{"compound": "CIY", "space_group": "C2/m", "method": "r2SCAN+rVV10", "magnetic moment per atom [μ_B/atom]": 0.00}
{"compound": "Ba2Cu12La5", "space_group": "R-3m", "method": "r²SCAN", "magnetic moment per atom [μ_B/atom]": 0.00}
{"compound": "CsY2Te3", "space_group": "P-6m2", "method": "GGA-PBE", "magnetic moment per atom [μ_B/atom]": 0.00}
{"compound": "TmRuSi", "space_group": "P4/nmm", "method": "r²SCAN", "remark": "4f moments left out", "magnetic moment per atom [μ_B/atom]": 0.00}
{"compound": "TiO2", "space_group": "Pmmn", "method": "rev-vdW-DF2", "magnetic moment per atom [μ_B/atom]": 0.00}
{"compound": "Ge2NdPt2", "space_group": "P4/nmm", "method": "r²SCAN", "remark": "4f moments left out", "magnetic moment per atom [μ_B/atom]": 0.00}
{"compound": "barium monosilicide (BaSi)", "space_group": "Pnma", "method": "r²SCAN", "magnetic moment per atom [μ_B/atom]": 0.00}
{"compound": "TaNiAs", "space_group": "Pnma", "method": "r²SCAN", "magnetic moment per atom [μ_B/atom]": 0.00}
{"compound": "spinel cadmium aluminum selenide", "method": "r²SCAN", "magnetic moment per atom [μ_B/atom]": 0.00}
{"compound": "AsCuEu2F2", "space_group": "R3m", "method": "r²SCAN", "remark": "the magnetic order is undecided", "magnetic moment per atom [μ_B/atom]": 2.33}
{"compound": "F7HgKSn", "space_group": "P-31c", "method": "r²SCAN", "magnetic moment per atom [μ_B/atom]": 0.00}
{"compound": "KCa2PdH5", "space_group": "I4/mcm", "method": "r²SCAN", "magnetic moment per atom [μ_B/atom]": 0.00}